Q: What does PBEsol on HSE06 geometries give for a F–C defect pair (F_i–C_i) in c-Si (charge 0, spin 1/2, about Cs symmetry, nucleus: F with 1 Si at 1.66 Å, part of the defect, 2.7 Å from the atom with the most spin) (remark: sensitive to the k-mesh)?
A: The local spin population from Voronoi analysis is 0.000 electrons.

Q: What does PBEsol on HSE06 geometries give for a Cr-for-Hf substitution (CrHf) in m-HfO2 (charge -1, spin 3/2, about C1 symmetry, nucleus: Hf with 7 O at 2.04 to 2.27 Å, 3.29 Å from the atom with the most spin)?
A: The local spin population from Voronoi analysis is 0.007 electrons.